First-principles data

We ran AM05 on KNa₂SbS₄ (#121) (remark: doubtful) and found that its CBM effective mass is 0.86 m_0.
When TiSiC₂ (#156) is calculated with DFT-PBE (remark: doubtful), the CBM effective mass is 0.68 m_0.
When In₅GaSe₅S (#8) is calculated with PBE+D3(BJ), the CBM effective mass is 0.09 m_0.
We ran DFT-PBE on PbFCl-type CaFCl and found that its CBM effective mass is 0.71 m_0.
We ran PBE+rVV10L on In4Al3GaS4Se4 (Pm) and found that its CBM effective mass is 0.17 m_0.
We ran DFT-r2SCAN on Ba4SiGe3O12 (P1) and found that its CBM effective mass is 0.46 m_0.
We ran DFT-PBEsol on cubic KZnF₃ and found that its CBM effective mass is 0.44 m_0.
When Na₃LiGe₈N₁₂ (#8) is calculated with DFT-PBEsol, the CBM effective mass is 0.28 m_0.
We ran RPBE on ordered Mg₀.₂Zn₀.₈Te (#160) and found that its CBM effective mass is 0.11 m_0.
We ran DFT-PBEsol on CdHgZn₂Se₂S₂ (#6) and found that its CBM effective mass is 0.06 m_0.
When Ag₂AlGaSe₄ (#82) is calculated with DFT (LDA), the CBM effective mass is 0.07 m_0.
We ran WC on Ti2N2O (Cmc21) and found that its CBM effective mass is 0.91 m_0.